## Li2CuTaTe4 (#111), temperature: 300
HSE06 hybrid DFT results
HSE06 κ_ph(300 K) along the crystallographic c axis from the Peierls–Boltzmann equation: 4.77 W/mK

## Sr3W2O9 (#15)
HSE06 hybrid DFT results
theoretical VBM–CBM gap: 4.32 eV

## AsTeSe4 (#12)
the bands' velocities (r2SCAN, with PBEsol's spin-orbit correction) results
unscreened free-carrier plasma energy (r2SCAN meta-GGA, any SOC correction included): 2.96 eV

## rock-salt SnAs
r2SCAN meta-GGA results
V/N: 23.8 A^3/atom